PBEsol with a finer k-mesh on r2SCAN+rVV10 geometries run on W/o-Hf0.5Zr0.5O2/W stack in short circuit ((001)-oriented Pca2_1 film, (110)-oriented metal), abrupt-interface single-domain slab with 8 cation planes, ordered cation arrangement, +2% equibiaxial strain, film lattice imposed in plane on bcc W, zero of polarization at cubic fluorite (remark: the same calculation in r2SCAN+rVV10 missed its lab check; includes any change in the interface's bonding) finished: change in the electron barrier on polarization switching (pointing away from the electrode minus toward it) = -0.60 eV
PBEsol on r2SCAN+rVV10 geometries run on short-circuited TiN(110)/Hf0.5Zr0.5O2(001)/TiN(110) capacitor with a ferroelectric Pca2_1 film, d = 8 cation planes, ordered cation sublattice, B1-phase TiN strained to be commensurate with the film, one domain, abrupt junctions, P referred to the cubic fluorite parent phase (remark: the same calculation in r2SCAN+rVV10 missed its lab check; includes any change in the interface's bonding) finished: change in the electron barrier on polarization switching (pointing away from the electrode minus toward it) = 1.32 eV
TASK on r2SCAN+rVV10 geometries run on Au/o-Hf0.5Zr0.5O2/Au stack in short circuit ((001)-oriented Pca2_1 film, (110)-oriented metal), monodomain ordered-alloy ferroelectric 8 cation layers thick, fcc Au constrained to its in-plane lattice, abrupt interfaces, polarization with respect to Fm-3m fluorite (remark: the same calculation in r2SCAN+rVV10 missed its lab check; the electrode is strained by up to 6.0%; an electrode reconstructed; includes any change in the interface's bonding) finished: change in the electron barrier on polarization switching (pointing away from the electrode minus toward it) = -0.07 eV
r2SCAN+rVV10 run on short-circuited metal-insulator-metal stack (metal: Pt(111), insulator: wurtzite AlN(0001)), 8 cation planes thick, fcc Pt strained to fit the film, abrupt single-domain model, with 1/3 N added for each outermost cation at its top interface, at the top electrode (remark: this method missed its lab check; an electrode reconstructed; includes any change in the interface's bonding) finished: change in the electron barrier on polarization switching (pointing away from the electrode minus toward it) = -0.42 eV, effective screening length = -0.014 Å
spin-polarized r2SCAN+rVV10 on geometries relaxed without spin run on a shorted capacitor of polar (Pca21) Hf0.5Zr0.5O2 (111) between Pt(111) electrodes, 6 cation planes thick, ordered alloy, fcc Pt strained to fit the film, abrupt single-domain model, polarization counted from cubic fluorite, with W in place of all the outermost cations and 1 O added for each outermost cation at its top interface, at the top electrode (remark: the same calculation in r2SCAN+rVV10 missed its lab check; an electrode reconstructed; sensitive to spin; includes any change in the interface's bonding) finished: change in the electron barrier on polarization switching (pointing away from the electrode minus toward it) = 0.51 eV